r²SCAN predicts that NaO₂Sb [C2/c, #15] has a heat of formation of -1.62 eV per atom.
r²SCAN+rVV10 gives BaSb₂Zn₂ [I4/mmm, #139] a volumetric mass density of 6.26 g/cm³, an E_coh per atom of 2.85 eV per atom and an electronic density of states at the Fermi level N(EF) of 0.059 per eV per atom.
r²SCAN gives F₃Li₇MgMoO₆ [P312, #149] a volume per atom of 8.7 Å³/atom.
r²SCAN predicts that ZrMo3 [Pm-3n] has a net magnetic moment μ of 0.00 μB/atom.
r²SCAN+rVV10 gives KNbO₂ [P6₃/mmc, #194] a volume per atom of 12.5 Å³/atom.
r²SCAN predicts that Heusler Ru₂SnTi [Fm3̄m, #225] has a net magnetic moment μ of 0.00 μB/atom.
GGA-PBE gives LiMgSn [P6̄m2, #187] a volume per atom of 21.5 Å³/atom.
r²SCAN+rVV10 predicts that KPb₂S₃Tl [P1̄, #2] has a volumetric mass density of 5.95 g/cm³ and an E_coh per atom of 3.40 eV per atom.
r²SCAN+U predicts that Mn3Br5 [P21/m] (remark: the magnetic order is undecided) has a net magnetic moment μ of 0.00 μB/atom.
HSE gives CsSb(PO4)2 [P-3] a calculated Eg^dir of 5.48 eV, a volumetric mass density of 3.82 g/cm³ and an E_compound − E_competing phases of -40 meV/atom.
HSE predicts that LiMgNaSn [F4̄3m, #216] has a calculated Eg^dir of 1.33 eV.
PBEsol+DMFT at 600 K with a fixed double counting, paramagnetic gives O₈Sr₃V₂Y [P4mm, #99] (double counting: fixed, kelvin: 600) a charge gap of the paramagnetic DMFT solution of 0.0 eV, a mass renormalisation factor within DMFT of 3.0, a DMFT electronic specific heat coefficient per formula unit of 70.9 mJ/(mol K²), a max. long-lived local moment mz (DMFT, PM phase) of 1.3 μB and a maximum DMFT instantaneous local moment √⟨m_z²⟩ of 1.86 μB.
GGA-PBE predicts that B2 CdSc [Pm3̄m, #221] has a net magnetic moment μ of 0.00 μB/atom.
r²SCAN predicts that Na₂O₃Ti [I4₁22, #98] has a calculated Eg^dir of 2.87 eV.
r²SCAN+rVV10 predicts that BiPaTh [I4/mmm, #139] has a volumetric mass density of 12.62 g/cm³, an E_coh per atom of 5.64 eV per atom and an electronic density of states at the Fermi level N(EF) of 1.40 per eV per atom.
GGA-PBE gives F₅FeTl₂ [Cmc2₁, #36] a volumetric mass density of 5.67 g/cm³, an E_compound − E_competing phases of 6 meV/atom and an E_coh per atom of 3.86 eV per atom.